Calculated properties

formula	space group	case	functional	DOS near E_F (about ±0.2 eV) [states/eV per atom]
YVRu2	P4/mmm	(110) surface, 4.4 Å film	PBE	0.786
BaMgGe	#129	-	PBE	0.120
IrO2	P42/mnm	(001) surface, 4.7 Å film	PBEsol	1.040
(010)-oriented Pt₂SSe₂Te surface	#8	7.6 Å film	r2SCAN	0.531